DFT results

crystal, symmetry, case, functional, result
Zn2TeS, P-4m2, -, PET-OMAD-S+D3(BJ) (machine-learned potential), atomic volume 22.6 Å^3/atom
FeNiSeTe, P-6m2, 2 + 2 superlattice, DFT-PBE, calculated density 7.628 g/cm³; average nearest-neighbor distance 2.529 angstrom; a-axis lattice constant 3.928 angstrom; unit-cell edge length c 10.46 angstrom; average distance from Fe to its 8 nearest neighbors 2.614 angstrom; average distance from Ni to its 8 nearest neighbors 2.623 angstrom